DFT results

HSE06 run on wurtzite-type Ga0.75Sc0.25N with gadolinium substituted on 4.17% of the cation sites, zero external stress, random alloy modelled by one Ga34Sc12Gd2N48 SQS, no domain walls (remark: not checked against measurements) finished: elastic stiffness constant C11 = 290 GPa, elastic stiffness constant C12 = 137 GPa, elastic stiffness constant C13 = 118 GPa, elastic stiffness constant C33 = 251 GPa, elastic stiffness constant C44 = 80 GPa
r²SCAN run on polar Pca2₁ Hf0.5Zr0.5O2 containing Ca on 3.12% of cation sites together with compensating O-site vacancies on 1.56% of O sites, zero stress, single Zr16Hf15CaO63 SQS, single domain, axis 1 ∥ long axis, axis 3 ∥ P (fluorite reference) (remark: not checked against measurements) finished: elastic stiffness constant C11 = 357 GPa, elastic stiffness constant C22 = 387 GPa, elastic stiffness constant C33 = 387 GPa, elastic stiffness constant C23 = 128 GPa, elastic stiffness constant C13 = 109 GPa, elastic stiffness constant C12 = 140 GPa
HSE06 run on polar o-phase of ZrO2 (space group Pca2_1) doped with Ta at 12.5% of cation sites and charge-balanced by vacancies on 3.12% of cation sites, zero stress, single Zr27Ta4O64 SQS, single domain, axis 1 ∥ long axis, axis 3 ∥ P (fluorite reference) (remark: not checked against measurements) finished: elastic stiffness constant C11 = 316 GPa, elastic stiffness constant C22 = 377 GPa, elastic stiffness constant C33 = 366 GPa, elastic stiffness constant C23 = 119 GPa, elastic stiffness constant C13 = 88 GPa, elastic stiffness constant C12 = 119 GPa
r²SCAN+rVV10 run on Zn-Nb co-doped wurtzite GaN with 25% Zn and 12.5% Nb on the cation sites, zero external stress, random alloy modelled by one Ga30Zn12Nb6N48 SQS, no domain walls (remark: not checked against measurements) finished: elastic stiffness constant C11 = 296 GPa, elastic stiffness constant C12 = 132 GPa, elastic stiffness constant C13 = 107 GPa, elastic stiffness constant C33 = 300 GPa, elastic stiffness constant C44 = 74 GPa
PBEsol run on polar orthorhombic (space group No. 29) ZrO2 with Ge on 6.25% of cation sites, the dopants arranged to fill adjacent cation planes normal to c in turn, no applied stress, Zr30Ge2O64 model cell, single-domain crystal, axis convention: 1 the longest axis, 3 parallel to P on the fluorite-referenced branch (remark: not checked against measurements) finished: elastic stiffness constant C11 = 308 GPa, elastic stiffness constant C22 = 355 GPa, elastic stiffness constant C33 = 371 GPa, elastic stiffness constant C23 = 128 GPa, elastic stiffness constant C13 = 102 GPa, elastic stiffness constant C12 = 120 GPa
r²SCAN run on polar orthorhombic (Pca21) ZrO2 with Ga on 3.12% of the cation sites and Ta on 3.12% of the cation sites, stress-free, one quasi-random Zr30GaTaO64 cell, single domain, axis 1 the long one and 3 along the polarization as counted from fluorite (remark: not checked against measurements) finished: elastic stiffness constant C11 = 322 GPa, elastic stiffness constant C22 = 378 GPa, elastic stiffness constant C33 = 380 GPa, elastic stiffness constant C23 = 124 GPa, elastic stiffness constant C13 = 92 GPa, elastic stiffness constant C12 = 120 GPa
PBEsol run on wurtzite GaN with Mg on 8.33% of the cation sites and Zr on 8.33% of the cation sites, stress-free, one quasi-random Ga40Mg4Zr4N48 cell, single domain (remark: not checked against measurements) finished: elastic stiffness constant C11 = 302 GPa, elastic stiffness constant C12 = 128 GPa, elastic stiffness constant C13 = 102 GPa, elastic stiffness constant C33 = 303 GPa, elastic stiffness constant C44 = 79 GPa
LDA run on polar orthorhombic HfO2 (No. 29) with 3.12% of the anions replaced by N and 1.56% of the O sites vacant to balance charge, (001) thin film biaxially strained by +2%, Hf32O61N2 simulation cell, single-domain state, x_1 along the long axis, x_3 along P measured from fluorite (remark: not checked against measurements) finished: elastic stiffness constant C11 = 341 GPa, elastic stiffness constant C22 = 389 GPa, elastic stiffness constant C33 = 377 GPa, elastic stiffness constant C23 = 124 GPa, elastic stiffness constant C13 = 106 GPa, elastic stiffness constant C12 = 116 GPa
r²SCAN run on polar orthorhombic ZrO2 doped with 6.25% Y (cation-site basis) with both compensating (1.56%) and uncompensated (3.12%) vacancies on the O sites, zero stress, single Zr30Y2O61 SQS, single domain, axis 1 ∥ long axis, axis 3 ∥ P (fluorite reference) (remark: not checked against measurements) finished: elastic stiffness constant C11 = 331 GPa, elastic stiffness constant C22 = 358 GPa, elastic stiffness constant C33 = 352 GPa, elastic stiffness constant C23 = 120 GPa, elastic stiffness constant C13 = 105 GPa, elastic stiffness constant C12 = 130 GPa
r²SCAN run on wz-AlN with Sc on 25% of all cation sites, added plane by plane to adjacent (0001) layers, variable-cell relaxation to zero stress, Al36Sc12N48 supercell, single-domain state finished: elastic stiffness constant C11 = 334 GPa, elastic stiffness constant C12 = 120 GPa, elastic stiffness constant C13 = 117 GPa, elastic stiffness constant C33 = 311 GPa, elastic stiffness constant C44 = 67 GPa
HSE06 run on Zn-Mo co-doped wurtzite AlN with 12.5% Zn and 4.17% Mo on the cation sites, zero external stress, random alloy modelled by one Al40Zn6Mo2N48 SQS, no domain walls (remark: not checked against measurements) finished: elastic stiffness constant C11 = 361 GPa, elastic stiffness constant C12 = 136 GPa, elastic stiffness constant C13 = 108 GPa, elastic stiffness constant C33 = 320 GPa, elastic stiffness constant C44 = 105 GPa
PBEsol run on wurtzite-type GaN with indium substituted on 8.33% of the cation sites, (0001) film, equibiaxial strain +2%, one SQS realization (Ga44In4N48), single polarization domain (remark: not checked against measurements) finished: elastic stiffness constant C11 = 296 GPa, elastic stiffness constant C12 = 97 GPa, elastic stiffness constant C13 = 85 GPa, elastic stiffness constant C33 = 324 GPa, elastic stiffness constant C44 = 89 GPa
r²SCAN run on Zn-Zr co-doped wurtzite GaN with 8.33% Zn and 8.33% Zr on the cation sites, zero external stress, random alloy modelled by one Ga40Zn4Zr4N48 SQS, no domain walls (remark: not checked against measurements) finished: elastic stiffness constant C11 = 324 GPa, elastic stiffness constant C12 = 134 GPa, elastic stiffness constant C13 = 104 GPa, elastic stiffness constant C33 = 331 GPa, elastic stiffness constant C44 = 85 GPa
r²SCAN run on wurtzite-type GaN with lutetium substituted on 8.33% of the cation sites, (0001) film, equibiaxial strain -1%, one SQS realization (Ga44Lu4N48), single polarization domain (remark: not checked against measurements) finished: elastic stiffness constant C11 = 342 GPa, elastic stiffness constant C12 = 145 GPa, elastic stiffness constant C13 = 110 GPa, elastic stiffness constant C33 = 359 GPa, elastic stiffness constant C44 = 86 GPa
PBEsol run on wurtzite Al0.67Sc0.33N with Y on 8.33% of the cation sites, (0001) film at +3% biaxial strain, one quasi-random Al28Sc16Y4N48 cell, single domain (remark: not checked against measurements) finished: elastic stiffness constant C11 = 251 GPa, elastic stiffness constant C12 = 141 GPa, elastic stiffness constant C13 = 132 GPa, elastic stiffness constant C33 = 106 GPa, elastic stiffness constant C44 = 116 GPa
r²SCAN run on polar orthorhombic (Pca21) Hf0.5Zr0.5O2 with Sc on 6.25% of the cation sites and compensating vacancies on 1.56% of the O sites, (111) film at -1% biaxial strain, one quasi-random Hf15Zr15Sc2O63 cell, single domain, axis 1 the long one and 3 along the polarization as counted from fluorite (remark: not checked against measurements) finished: elastic stiffness constant C11 = 388 GPa, elastic stiffness constant C22 = 400 GPa, elastic stiffness constant C33 = 401 GPa, elastic stiffness constant C23 = 136 GPa, elastic stiffness constant C13 = 121 GPa, elastic stiffness constant C12 = 157 GPa